[r2SCAN meta-GGA] Y3ZrIn4 (P4/mmm) (remark: elastically unstable): elastic tensor component C11 = 56.7 GPa, elastic tensor component C12 = 88.4 GPa, elastic tensor component C13 = 57.9 GPa, elastic tensor component C33 = 86.1 GPa, elastic tensor component C44 = 47.6 GPa, elastic tensor component C66 = 49.4 GPa
[r2SCAN+rVV10] C20H20I3N4O2Re (P-1): density-of-states mass of conduction electrons = 6.9 m0, effective density of states for electrons at T = 300 K = 4.6e+20 cm⁻³, CB1–CB2 separation = 0.47 eV, hole effective mass m_h* = 6.0 m0, m*_DOS,h = 7.3 m0, valence band effective density of states N_v at 300 K = 4.9e+20 cm⁻³
[r2SCAN+rVV10] Ba5P4 (Pnma): E above hull = 0.0 meV atom⁻¹, cohesion energy = 4.10 eV atom⁻¹, mass density = 4.64 g cm⁻³
[r2SCAN meta-GGA] K2NaAlO3 (Cmme): electron effective mass = 0.44 m0
[r2SCAN+rVV10] C8H20S2Si2 (P-1): E above hull = 124 meV atom⁻¹, cohesion energy = 4.05 eV atom⁻¹, mass density = 1.24 g cm⁻³
[r2SCAN+U] Cr2ZrTaO8 (Cmmm): ρλ along the worst axis = 47.4 ×10⁻¹⁶ Ω m², degree of spin polarization of the current = 100 %
[r2SCAN+rVV10] cubic perovskite CsCaBr3 (Pm-3m): hydrostatic pressure coefficient of the energy gap = 126 meV/GPa, calculated change in band gap per unit volumetric strain = -3.08 eV, calculated volume deformation potential of the minimum direct band gap = -2.93 eV, incompressibility K = 24.4 GPa
[r2SCAN meta-GGA] CoCu (R-3m): ρλ along the worst axis = 12.3 ×10⁻¹⁶ Ω m²
[r2SCAN meta-GGA] Nb4NiGa (P4/mcc): EFG V_zz (Nb) = 4.54 ×10²¹ V/m², EFG asymmetry parameter η at the Nb site = 0.44, magnitude of the Nb quadrupole coupling constant = 35.1 MHz, position of the highest-frequency peak in the niobium NQR spectrum = 5.76 MHz, EFG V_zz (Ni) = 6.01 ×10²¹ V/m², EFG asymmetry parameter η at the Ni site = 0.00
[r2SCAN meta-GGA] LaSbO3 (R3m): enthalpy of formation = -2.53 eV atom⁻¹
[r2SCAN meta-GGA] Ti8CuAg3 (P4/mmm): interband contribution to ε_2 at 0.5 eV = 44, interband contribution to ε_2 at 0.75 eV = 40, interband contribution to ε_2 at 1 eV = 34, interband contribution to ε_2 at 1.25 eV = 32, interband contribution to ε_2 at 1.5 eV = 33, interband contribution to ε_2 at 2 eV = 28
[r2SCAN+U] Mn2(CO3)3 (manganese(III) carbonate) (P1): effective mass m_n* for electrons 13° away from [1−1−1] = 2.1 m0, electron effective mass at 21° from the normal to the bc plane = 2.7 m0, effective mass m_n* for electrons 15° away from [01−1] = 3.3 m0